Computed values

With r2SCAN+rVV10, we obtain for trigonal RaCoO6At in P312, No. 149 a formation enthalpy of -1.3 eV per atom. With AM05, we obtain for Zr3TiWSi3 in P-6c2 a near-Fermi-level density of states (DOS, window half-width ≈ 0.4 eV) of 0.616 states/eV per atom. With MACE-MPA-0 (machine-learned potential), we obtain for tetragonal Pt12Ni3Cu in P4/mmm, No. 123 a C44 of 97.53 GPa and a VRH Poisson's ratio of 0.355. Calculations on trigonal HfTi2Te6 in P-31m, No. 162 with r2SCAN+D3(BJ) yield a calculated band gap of 0.0 eV.